Simulation summary

Within RPBE ΔSCF on r2SCAN+rVV10 geometries, a surface Ti atom (bonded to 6 N, and to N of the adsorbate; 0.8 Å below the adsorbate-free surface's top heavy atom) beside adsorbed atomic N on NH-terminated TiN(111) (1 ML of NH on the sites of the next N layer) (coverage 1.08 per nm²) (remark: its lab check passed, but had no case like this; an idealized termination; its calibration, in a metal, may not carry over; a bond of the surface opens) is found to have a Ti 2p3/2 core-level binding energy relative to E_F (calibrated against one experimental peak) of 454.90 eV.
Within PBEsol ΔSCF on r2SCAN+rVV10 geometries, a surface Ti atom (bonded to H and 8 Si, and to C of the adsorbate; level with the adsorbate-free surface's top heavy atom; one of 2 alike) beside intact adsorbed Ti(OiPr)4 on bare C54-TiSi2(001) (coverage 0.64 per nm²) (remark: its lab check passed, but had no case like this; the thin slab distorts; the surface is metastable, as it has a lower form; its calibration, in a metal, may not carry over) is found to have a Ti 2p3/2 core-level binding energy relative to E_F (calibrated against one experimental peak) of 453.78 eV.
Within HSE06 ΔSCF on r2SCAN+rVV10 geometries, a surface Ti atom (bonded to 5 O, and to N of the adsorbate; 0.7 Å below the adsorbate-free surface's top heavy atom) beside the adsorbed product of the step SiH3(NiPr2) → SiH3* + NiPr2* on bare rutile TiO2(110) (coverage 0.87 per nm²) (remark: its lab check passed, but had no case like this; its calibration, in a metal, may not carry over; the product may have lower forms; less sure for a transition metal in a compound) is found to have a Ti 2p3/2 BE (vs. E_vac of the adsorbate-free surface, one-point calibration to experiment) of 463.22 eV.